Task: estimate the DFT-r2SCAN result for NaIn$_{3}$ in Pm$\bar{3}$m, #221.
Answer: electrical resistivity of a square nanowire 8 nm wide at 300 K (r2SCAN) 21.4 μΩ-cm

Q: What does DFT-r2SCAN give for Ti$_{2}$TcPt in Fm$\bar{3}$m, #225?
A: The electrical resistivity of a square nanowire 8 nm wide at 300 K (r2SCAN) is 44.3 μΩ-cm.

Task: estimate the DFT-r2SCAN result for LiBi in P4/mmm.
Answer: electrical resistivity of a square nanowire 8 nm wide at 300 K (r2SCAN) 14.3 μΩ-cm

Task: estimate the DFT-r2SCAN result for LiNiZnGe in F$\bar{4}$3m, #216.
Answer: electrical resistivity of a square nanowire 8 nm wide at 300 K (r2SCAN) 19.8 μΩ-cm

Q: What does DFT-r2SCAN give for Sc3BBi in Pm-3m?
A: The electrical resistivity of a square nanowire 8 nm wide at 300 K (r2SCAN) is 66.7 μΩ-cm.

Task: estimate the DFT-r2SCAN result for Li$_{2}$Pt$_{3}$Be in P$\bar{3}$m1, #164.
Answer: electrical resistivity of a square nanowire 8 nm wide at 300 K (r2SCAN) 9.5 μΩ-cm

Task: estimate the DFT-r2SCAN result for half-Heusler ZrNiBi.
Answer: electrical resistivity of a square nanowire 8 nm wide at 300 K (r2SCAN) 61.5 μΩ-cm

Task: estimate the DFT-r2SCAN result for LiPd$_{2}$Cu in P4/mmm, #123.
Answer: electrical resistivity of a square nanowire 8 nm wide at 300 K (r2SCAN) 19.0 μΩ-cm

Task: estimate the DFT-r2SCAN result for Nb$_{3}$Re in P4/mmm, #123.
Answer: electrical resistivity of a square nanowire 8 nm wide at 300 K (r2SCAN) 15.5 μΩ-cm

Q: What does DFT-r2SCAN give for Y2TcH6 in Fm-3m?
A: The electrical resistivity of a square nanowire 8 nm wide at 300 K (r2SCAN) is 167.4 μΩ-cm.

Task: estimate the DFT-r2SCAN result for CaMgNiAl3 in Cmcm.
Answer: electrical resistivity of a square nanowire 8 nm wide at 300 K (r2SCAN) 16.4 μΩ-cm

Q: What does DFT-r2SCAN give for B2 TiRu?
A: The electrical resistivity of a square nanowire 8 nm wide at 300 K (r2SCAN) is 25.7 μΩ-cm.

Q: What does DFT-r2SCAN give for Ti$_{2}$AlC MAX phase?
A: The electrical resistivity of a square nanowire 8 nm wide at 300 K (r2SCAN) is 16.9 μΩ-cm.

Q: What does DFT-r2SCAN give for Ti$_{2}$SbP in P6$_{3}$/mmc, #194?
A: The electrical resistivity of a square nanowire 8 nm wide at 300 K (r2SCAN) is 64.2 μΩ-cm.

Q: What does DFT-r2SCAN give for HoBeSi in P63/mmc?
A: The electrical resistivity of a square nanowire 8 nm wide at 300 K (r2SCAN) is 28.8 μΩ-cm.

Q: What does DFT-r2SCAN give for rock-salt ScAs?
A: The electrical resistivity of a square nanowire 8 nm wide at 300 K (r2SCAN) is 68.5 μΩ-cm.

Task: estimate the DFT-r2SCAN result for ScAgAu in I4mm.
Answer: electrical resistivity of a square nanowire 8 nm wide at 300 K (r2SCAN) 23.3 μΩ-cm

Q: What does DFT-r2SCAN give for L12 YPd$_{3}$?
A: The electrical resistivity of a square nanowire 8 nm wide at 300 K (r2SCAN) is 18.8 μΩ-cm.

Task: estimate the DFT-r2SCAN result for LiPtH2 in R-3m.
Answer: electrical resistivity of a square nanowire 8 nm wide at 300 K (r2SCAN) 8.6 μΩ-cm

Q: What does DFT-r2SCAN give for B2 LuHg?
A: The electrical resistivity of a square nanowire 8 nm wide at 300 K (r2SCAN) is 28.4 μΩ-cm.

Q: What does DFT-r2SCAN give for TcOsAl$_{2}$ in P4/mmm, #123?
A: The electrical resistivity of a square nanowire 8 nm wide at 300 K (r2SCAN) is 26.5 μΩ-cm.

Q: What does DFT-r2SCAN give for V$_{3}$IrB$_{4}$ in P$\bar{6}$m2, #187?
A: The electrical resistivity of a square nanowire 8 nm wide at 300 K (r2SCAN) is 37.3 μΩ-cm.

Q: What does DFT-r2SCAN give for LuBe$_{5}$ in P6/mmm, #191?
A: The electrical resistivity of a square nanowire 8 nm wide at 300 K (r2SCAN) is 17.2 μΩ-cm.

Task: estimate the DFT-r2SCAN result for Li2YSn in Fm-3m.
Answer: electrical resistivity of a square nanowire 8 nm wide at 300 K (r2SCAN) 49.8 μΩ-cm